Simulation summary

Q: What does LAK on r2SCAN geometries give for the nearest metal to an H on metal at an O vacancy holding two H (charge +2) in amorphous ternary oxide containing indium and gallium in a mole ratio of 2 to 1 (remark: such values missed their lab check; a learned potential made the glass; some sites include a lasting rearrangement of the glass)?
A: The absolute ⁷¹Ga C_Q (mean of 5 sites where that metal is Ga) is 19.4 MHz, the lowest gallium-71 quadrupolar coupling magnitude C_Q across 5 sites where the atom is gallium is 13.1 MHz, the maximum magnitude of C_Q(⁷¹Ga) over 5 such Ga sites is 23.4 MHz and the 1σ scatter in the magnitude of C_Q(⁷¹Ga) over 5 sites occupied by Ga is 4.2 MHz.

Task: estimate the transition-state theory on HSE06-D3(BJ)//r2SCAN+rVV10 result for the reaction O-BMe2* + NH3 → O-BMe(NH2)* + CH4 (co-reactant's ligand exchange; following O-H* + BMe3 → O-BMe2* + CH4; the grafted B is bonded to one O of the surface) on α-cristobalite SiO2(101) slab with 4.9 single Si–OH groups per square nanometer of surface (1.63 nm² surface cell) (remark: r2SCAN+rVV10 missed its lab check on barriers).
Answer: decadic logarithm of the unimolecular rate constant (s⁻¹) for reaction of the adsorbed complex at 300 °C -2.0 and decadic logarithm of the unimolecular rate constant (s⁻¹) for reaction of the adsorbed complex at 400 °C 0.0

Task: estimate the r2SCAN result for Co interstitial in a-La2Hf2O7 (charge state -1, ground-state site in each structural model, averaged over models) (remark: a learned potential made the glass).
Answer: QTAIM charge of Co -0.16 e and net magnetic moment (spin) 0.0 μ_B

Task: estimate the r2SCAN+rVV10 result for the band of the C-C stretch of CH2 bonded to C and Ru (mixed with the C-C stretch of CH3 bonded to C; the lower in wavenumber of 2 such; one mode per cell) at the reacting site after the step Ru(dmbd)(CO)3 → Ru(dmbd)(CO)2* + CO (dmbd = 2,3-dimethylbutadiene) on (0001) face of beta-Si3N4 carrying 6.0 NH2 sites and 6.0 NH sites per nm² (1.5 nm² supercell) (remark: not checked against measurements; the product may have lower forms).
Answer: infrared intensity I⊥ (per cell, field perpendicular to the surface plane) 0.2 km/mol

Task: estimate the PBEsol on HSE06 geometries result for manganese incorporated on the gallium sublattice in monoclinic gallium oxide (charge -1, spin 5/2, on the Ga site with 6 O at a mean 2.00 Å, about Cs symmetry, nucleus: Mn with 6 O at 2.06 to 2.25 Å, part of the defect and with the most spin) (remark: transition-metal guests' couplings missed their lab check; the orbital term is left out, and may be large).
Answer: ⁵⁵Mn isotropic hyperfine coupling constant -129 MHz and uniaxial hyperfine parameter b of manganese-55 (defined by A∥ = a + 2b) -0.14 MHz

Task: estimate the DLPNO-CCSD(T)/CBS//B3LYP-D4 plus ωB97M-V/SMD solvation with no outer waters result for the reaction [TeF2(OH)2] + HF ⇌ [TeF3(OH)] + H2O in aqueous solution (remark: not checked against measurements, and ωB97M-V/SMD's mean absolute error on binding constants is 9.3 log units).
Answer: log Keq at 25 °C 0.3

Task: estimate the r2SCAN result for the complex formed by yttrium incorporated on the hafnium sublattice and fluorine in an interstitial position in monoclinic hafnium oxide (space group P21/c) (charge -2, atom: F with 2 Hf at 2.18 to 2.26 Å, 7 O at 2.32 to 2.78 Å and 1 Y at 2.43 Å, part of the defect).
Answer: net Bader charge on F in the ground state -0.80 e

Task: estimate the HSE06 result for silver incorporated on the hafnium sublattice in HZO (space group Pc) (μ_tot(q = +1) = 2 μB, μ_tot(q = 0) = 1 μB, q = 0 in a metastable atomic configuration) (remark: the same atoms are lower as another defect; such values missed their lab check).
Answer: effective phonon frequency ħΩ for charge state +1 in the +1/0 configuration coordinate diagram 28 meV, energy released on relaxing charge state 0 from the equilibrium geometry of charge state +1 to its own 1.22 eV, Huang-Rhys parameter for charge state 0, from the relaxed geometry of charge state +1 33, effective phonon frequency ħΩ for charge state 0 in the +1/0 configuration coordinate diagram 32 meV and full width at half maximum of the emission band at 0 K for electron capture at charge +1 0.54 eV

Task: estimate the rev-vdW-DF2 result for C migration (outward) at ScSi(010) (Sc termination) (axes c < a < b, 1.7 C atoms/nm², from the most stable site within 2.15 Å below the surface to the most stable surface site) (remark: not checked against measurements; a host atom moved far off its site; run without spin, though it may be magnetic).
Answer: Ea (overall, without ZPE) 1.33 eV, change in the energy barrier on including zero-point energy 0.01 eV and frequency prefactor evaluated at 300 °C 3.8e+12 s⁻¹

Q: What does r2SCAN give for an isolated 0.57 nm thick (001) slab of tetragonal tantalum phosphide (space group I41md) (4 atomic planes, different top and bottom terminations (top: Ta), ordered array of 9 H adatoms per nm² on the upper surface) (remark: the relaxation wasn't fully converged; magnetic here, unlike the bulk, perhaps spuriously; functionals differ widely on its moments)?
A: The density of states at the Fermi energy per conductor atom is 0.349 states/(eV atom).

Q: What does B3LYP-D4/C-PCM give for TS2 for Si–N bond cleavage in Si(NH2)2F–N(SiH3)2 (silicon nitride cluster model) by H2PO4⁻ in water (3 further explicit waters, etchant at 1 mol/L, associative path; at this point: H transfer)?
A: The distance between the central Si and the leaving N is 1.736 Å and the imaginary frequency (absolute value) is 1014 cm^-1.

Task: estimate the DD-r2SCAN result for the complex formed by scandium incorporated on the silicon sublattice and a silicon vacancy in 4H-silicon carbide (first defect on the hexagonal (h) and second on the cubic (k) Si site, net magnetic moment 3 μB when the charge is -2 and 2 μB when it is -3) (remark: the same atoms are lower as another defect; the spin is unsure; the pair isn't bound at some charges).
Answer: configuration coordinate displacement ΔQ for the -2/-3 transition 1.58 amu^½ Å and largest single-atom relaxation between charge states -2 and -3 0.19 Å

Q: What does HSE06 give for Si on Zr's site next to interstitial H in monoclinic ZrO2 (space group P21/c) (charge 0, spin 1/2, about C1 symmetry, nucleus: O with 1 Si at 1.66 Å and 2 Zr at 2.15 to 2.20 Å, 1.66 Å from the atom with the most spin) (remark: this charge is never the stable one)?
A: The net p-electron spin within the atom's projector augmented-wave sphere is 0.060 electrons.

Q: What does G0W0@ωB97X-D3(BJ)//ωB97X-D3(BJ) give for gaseous TiCl(OH) (name: chloro(hydroxo)titanium) (remark: not checked against measurements)?
A: The vertical ionization energy from occupied level 7 (counted from the HOMO, degenerate levels as one) is 23.7 eV and the vertical ionization energy from occupied level 8 (counted from the HOMO, degenerate levels as one) is 30.3 eV.

Q: What does r2SCAN+rVV10 give for a gain peak (mostly the symmetric C-H stretch of CH2 bonded to C and N) in the infrared difference spectrum (after less before, reacting groups only, field normal to the surface, 20 cm-1 line width) of the step Si-H* + Hf(NEtMe)4 → Si-Hf(NEtMe)3* + HNEtMe on H/Si0.5Ge0.5(100)-(2×1) with two H per dimer (one on each atom) (1.2 nm² supercell) (remark: not checked against measurements; one random arrangement of the alloy; the product may have lower forms)?
A: The infrared intensity per cell of a single line as high as the gain peak is 16 km/mol.

Q: What does ωB97M-V//ωB97X-D3(BJ) give for the protolytic elimination of C2H6 from Ga(C2H5)2I + HI to form Ga(C2H5)I2 in the gas phase?
A: The ΔH_rxn at 298 K is -138.1 kJ mol⁻¹, the Gibbs free energy of reaction at 100 °C and 1 bar is -142.0 kJ mol⁻¹, the Gibbs free energy of reaction at 200 °C and 1 bar is -142.9 kJ mol⁻¹, the Gibbs free energy of reaction at 300 °C and 1 bar is -143.6 kJ mol⁻¹ and the Gibbs free energy of reaction at 400 °C and 1 bar is -144.1 kJ mol⁻¹.

Q: What does ωB97M-V//ωB97X-D3(BJ) give for gaseous GeMe2(NiPr2) (name: (diisopropylamido)dimethylgermanium) (remark: not checked against measurements)?
A: The adiabatic electron affinity (AEA) is 1.40 eV.

Task: estimate the HSE06 result for wurtzite Zn0.67Mg0.33O doped with Na on 8.33% of cation sites and charge-compensated by vacancies on 4.17% of the O sites (zero pressure, one Zn28Mg16Na4O46 SQS, single-domain state) (remark: not checked against measurements).
Answer: piezoelectric modulus e33 1.29 C m⁻², piezoelectric modulus e31 -0.43 C m⁻², piezoelectric modulus e15 -0.42 C m⁻² and piezoelectric modulus e31,f of a laterally clamped film -1.09 C m⁻²

Task: estimate the r2SCAN with a full core hole result for an O atom (of a hydroxyl; neighbours Zn at 2.17 Å (which has 5 O), In at 2.19 Å (5 O), In at 2.34 Å (6 O); H at 0.969 Å; 0.97 Å from the defect) at interstitial H (charge +1; as a hydroxyl; nearest metals Zn at 2.5 Å, In at 2.6 Å, In at 2.6 Å, In at 3.0 Å and Zn at 3.2 Å) in amorphous In-Zn oxide (In:Zn = 5:1) (1 eV broadening, energy scale calibrated to ZnO's measured peak) (remark: not checked against measurements; a learned potential made the glass).
Answer: absolute height of the 1st of 3 peaks in the oxygen K-edge absorption spectrum 1.31 Mb, σ_abs at O K-edge peak 2 of 3 1.01 Mb and O K-edge XANES intensity at the top of peak 3 of 3 (as a cross section) 0.92 Mb

Task: estimate the r2SCAN on HSE06 geometries result for the complex formed by cadmium incorporated on the gallium sublattice and cadmium incorporated on the gallium sublattice in hexagonal gallium nitride (charge +1, spin 3/2, about C1 symmetry, nucleus: N with 2 Ga at 1.90 to 1.91 Å and 2 Cd at 2.14 to 2.17 Å, with the most spin) (remark: in a test radical the isotropic part was over 25% off the all-electron value).
Answer: ¹⁴N Fermi contact hyperfine constant 11.0 MHz and dipolar hyperfine coupling T of ¹⁴N (A∥ = A_iso + 2T) 5.68 MHz

Q: What does r2SCAN give for Be on Ti's site in amorphous Ti47N33O20 (mean over sites) (remark: not checked against measurements; a learned potential made the glass)?
A: The substitutional defect formation energy (bulk Be and bulk Ti reservoirs) is 1.81 eV.

Task: estimate the r2SCAN result for an O atom (bonded to 2 In, 1 Ga and 1 Zn; 2.79 Å from the defect) at two interstitial H from a split H2 (charge 0; as one H on metal and a hydroxyl; the metals nearest to either H are Zn at 1.6 Å, Ga at 2.4 Å, Zn at 2.5 Å, Ga at 2.6 Å and Zn at 2.7 Å) in a-InGaZnO4 at a low density of 5.53 g/cm³ (remark: not checked against measurements; a learned potential made the glass; with the core hole its sign may differ).
Answer: initial-state O 1s core-level binding energy shift relative to the O average in the defect-free film 0.02 eV and ΔEB(O 1s, initial state) with respect to the same site in the defect-free cell -0.49 eV

Task: estimate the ωB97M-V//ωB97X-D3(BJ) result for the gas-phase dissociation Te(NMe2)(OH)⁺ → Te(OH) + NMe2⁺ (rearranged) (remark: not checked against measurements).
Answer: E_diss at 0 K 0.14 eV

Q: What does rev-vdW-DF2 give for CH2CH2OH(ads) on Ir(111) precovered with cyclopentadienyl (Cp) groups at 1.9 per nm² (1.61 nm² surface supercell) (remark: the layer has a lower arrangement that the search missed)?
A: The net adsorbate charge (Bader partitioning of the electron density) is -0.15 e, the Δφ on adsorption is -0.19 eV and the largest harmonic frequency of the adsorbed species is 3444 cm^-1.